We ran HSE06 hybrid DFT on BaNbF₆ in C2/m and found that its size of the largest magnetic moment inside any niobium atomic sphere is 0.49 μ_B.
We ran HSE06 hybrid DFT on RbTiI₃ in P1 and found that its size of the largest magnetic moment inside any titanium atomic sphere is 1.65 μ_B.
When Ag₂FeF₆ in P4₂/mnm is calculated with HSE06 hybrid DFT, the size of the largest magnetic moment inside any iron atomic sphere is 4.06 μ_B and the size of the largest magnetic moment inside any silver atomic sphere is 0.33 μ_B.
We ran HSE06 hybrid DFT on AgPbMnBr₆ in P312 and found that its size of the largest magnetic moment inside any manganese atomic sphere is 4.53 μ_B and its size of the largest magnetic moment inside any silver atomic sphere is 0.21 μ_B.